Formula & Case & Theory & Remark & Result \\
\hline
sphalerite-structure AlN:(Mg,Ta) with 16.7 at.% Mg and 8.33 at.% Ta relative to all cations & fully relaxed Al₃₆Mg₈Ta₄N₄₈ supercell, one special quasi-random structure & HSE06 on r²SCAN+rVV10 geometries & not checked against measurements & energy relative to the wurtzite phase 125.8 meV per formula unit \\
the reaction MoBr4* + SiH3* → MoBr3* + SiH3Br* on Si-terminated Mo3Si(110) & - & optB88-vdW//rev-vdW-DF2 & the same calculation in rev-vdW-DF2 missed its lab check; only an estimate, as no saddle converged & activation barrier from the separately adsorbed reactants 0.92 eV \\
amorphous SiO₂ surface bearing 4.1 OH groups per nm² & WF6 adsorbed on a full inhibitor layer of bis(dimethylamino)dimethylsilane (bound by SiMe2(NMe2)2 + H* → SiC4H12N* + C2H7N; 2.1 per nm²), less one molecule per cell,, at a gas pressure of 10 Pa, in a 1.45 nm² simulation cell & transition-state theory on optB88-vdW//r²SCAN+rVV10 & not checked against measurements; one patch of a glass that a learned potential made; the reference layer relaxed to a lower form; the slab has a lower form; with estimated vibrations & log10 of the equilibrium fractional coverage by the intact molecule, ignoring reactions (400 °C) -8.1 \\
unsaturated bond on a Si atom bonded to three C atoms, close to the interface of SiO₂ on 4H-SiC(112̄0) & 0.8 Å into the 4H-SiC from interface 1, total charge 0, reaction: Si• + H2 → Si-H + H & DFT-r2SCAN & one path at one site in one model; the end is hardly a minimum; only H's modes are counted; the same calculation in HSE06 missed its lab check & zero-point correction to the forward barrier (with hydrogen) -0.118 eV; zero-point correction to the forward barrier (with deuterium) -0.083 eV; zero-point correction to the reverse barrier (with hydrogen) -0.039 eV; zero-point correction to the reverse barrier (with deuterium) -0.028 eV; zero-point correction to the reaction energy (with hydrogen) -0.079 eV; zero-point correction to the reaction energy (with deuterium) -0.056 eV \\
amorphous InGaZnO_x (In/Ga/Zn molar ratio 1/1/4) & Ga atom (bonded to 4 O; 3.26 Å from the defect) at an O vacancy holding two H (charge 0; as two H on metals; the missing O was bonded to 1 Ga and 2 Zn; nearest metals Zn at 1.8 Å, Zn at 1.9 Å, Ga at 2.4 Å, Zn at 3.3 Å and Ga at 3.3 Å) & DFT-r2SCAN & not checked against measurements; a learned potential made the glass; with the core hole its sign may differ & initial-state Ga 1s binding-energy shift (relative to its element's mean in the defect-free film) -0.01 eV; initial-state Ga 1s binding-energy shift (relative to the same atom without the defect) 0.05 eV \\
single-atom Cl adsorbate on the Si termination of tetragonal WSi₂(112) & - & rev-vdW-DF2 & - & shortest bond from adsorbate Cl to surface Si 2.10 Å \\
O_i defect in amorphous In-Ga-Zn oxide, cation ratio In:Ga:Zn = 1:2:1 & charge -2, as an oxide ion, with O bonded to Ga at 1.92 Å, Ga at 2.00 Å, In at 2.11 Å, In at 2.18 Å & DFT-r2SCAN & a learned potential made the glass & highest harmonic wavenumber of the defect's atoms, with the host held 596 cm-1; Bader charge of that O -1.31 e \\
clean Ru(0001) & S atom (bonded to H and C, and to 2 Ru of the surface) of intact adsorbed MeSH, surface coverage 0.99 nm⁻² & RPBE ΔSCF on r²SCAN+rVV10 geometries & not checked against measurements; at best metastable, as a reacted form is lower & core-level S 2p3/2 binding-energy shift (relative to S bonded to H and C in gaseous MeSH, after adding the adsorbate-free surface's work function) -0.46 eV \\
β-Si₃N₄(0001) surface with 6.0 NH₂ and 6.0 NH groups per nm² & surface N atom (bonded to H and Si, and to Si of the adsorbate; donating an H bond to N; level with the adsorbate-free surface's top heavy atom) beside the adsorbed product of the step N-SiHCl2* + NH3 → N-SiHCl(NH2)* + HCl (earlier: SiHCl3 binds at N-H and loses Cl as HCl), surface coverage 0.67 nm⁻² & r²SCAN on r²SCAN+rVV10 geometries & the product may have lower forms & Bader charge of N (ground state) -2.04 e; Bader charge of N (with the core hole, counting its charge) -1.61 e \\
InGaZnO₄ in the amorphous state & O atom (neighbours Ga at 1.89 Å (which has 4 O), Zn at 2.04 Å (4 O), In at 2.19 Å (5 O), In at 2.36 Å (6 O)), undefected host, quenched structure no. 1 & LAK ΔSCF on r²SCAN geometries & not checked against measurements; a learned potential made the glass & core-level O 1s binding-energy shift (relative to its element's mean in the defect-free film) 0.30 eV \\
Al(N(CH₃)₂)F* and F* formation from Al(N(CH₃)₂)F₂* on the RhAl(110) surface terminated by aluminum and rhodium & - & harmonic transition-state theory on rev-vdW-DF2 & this method missed its lab check on barriers & log10 of the forward rate constant in s⁻¹ (200 °C) 5.1; log10 of the forward rate constant in s⁻¹ (300 °C) 6.5; log10 of the forward rate constant in s⁻¹ (400 °C) 7.6; log10 of the backward rate constant in s⁻¹ (300 °C, per site at unit coverages) 10.9; log10 of the reaction probability per collision from the gas (300 °C) 0.0 \\
wurtzite ZnO(0001) thin-film capacitor with its top and bottom Pt(111) electrodes shorted together & 8 cation layers, mismatch taken up by straining the fcc Pt, abrupt interfaces, no domain walls, layers counted from the electrode the polarization points away from & r²SCAN+rVV10 & not checked against measurements & out-of-plane polar cation-anion offset in cation plane 1 0.59 Å; out-of-plane polar cation-anion offset in cation plane 2 0.63 Å; out-of-plane polar cation-anion offset in cation plane 3 0.64 Å; out-of-plane polar cation-anion offset in cation plane 4 0.64 Å; out-of-plane polar cation-anion offset in cation plane 5 0.64 Å; out-of-plane polar cation-anion offset in cation plane 6 0.64 Å \\